First-principles data

At the DFT (PBEsol) level, a (010) slab of ordered Hf0.5Ti0.5S2 (Cmmm, #65) (12.6 Å slab) shows a computed energy gap of 0.00 eV. According to HSE06@PBE, a (100) slab of ordered Sn0.5Ge0.5O2 (P-42_1m, #113) (9.2 Å slab) has a computed energy gap of 3.30 eV. According to PBE+D4, a (100) slab of KAgSb2S4 (C2, #5) (17.1 Å slab) has an EA of 3.73 eV. At the PBE+D3(BJ) level, B2SbP (P-4m2) shows a formation energy referenced to the F-43m phases of BP and BSb of 131.8 meV atom⁻¹. At the DFT (PBE) level, a (100) slab of LaSi2TaO8 (I-4m2, #119) (10.3 Å slab) (remark: doubtful: it includes the strain energy of another functional's geometry) shows a surface energy of 0.35 J/m^2. According to r2SCAN+D3(BJ), a 2D form of HfPtS4 (P2/m, #10) (2L) (remark: doubtful: the cells may differ in a second way, such as a distortion that only some of them made, so their differences needn't come from the stated change) has a mean nearest-neighbor separation of 2.423 Å, a vertical distance between the top and bottom atoms of 8.748 Å and an average spacing between adjacent layers of 5.754 Å. According to DFT (PBE), a (001) slab of In2B (Pnnm, #58) (9.5 Å slab) has a mean nearest-neighbor separation of 2.323 Å, a z_max − z_min of the slab's atomic positions of 8.034 Å and a smallest interatomic separation of 2.299 Å. At the PET-OMat-S+D3(BJ) (machine-learned potential) level, GeSSe (P3m1, #156) shows an atomic volume of 21.3 Å3/atom.